Calculated properties

| crystal | system | functional | remark | result |
|---|---|---|---|---|
| cassiterite (SnO<sub>2</sub>) | Al on the Sn site (AlSn), charge 0, spin 1/2, about C2v symmetry, nucleus: Sn with 6 O at 2.03 to 2.21 Å, 2.21 Å from the atom with the most spin, mean of 2 alike | DD-PBE0 on HSE06 geometries | - | spin-up minus spin-down electron count in the atom's Voronoi cell -0.006 electrons |
| amorphous SiO<sub>2</sub> with 4.1 OH/nm² | reaction O-[C4H12NSi]* + Hf(NO3)4 → O-Hf(NO3)3* + [C4H12NSi]NO3 at a full inhibitor layer of bis(dimethylamino)dimethylsilane (bound by SiMe2(NMe2)2 + H* → SiC4H12N* + C2H7N; 2.1 per nm²), lateral cell area 1.45 nm², under 10 Pa of gas | transition-state theory on r2SCAN+rVV10 | not checked against measurements; one patch of a glass that a learned potential made; the slab has a lower form; with estimated vibrations | log10 of the frequency factor for reaction of the adsorbed molecule in s⁻¹ at 250 °C 11.5; common logarithm of the forward reaction rate coefficient (per second, from the adsorbed state) at 250 °C -10.2 |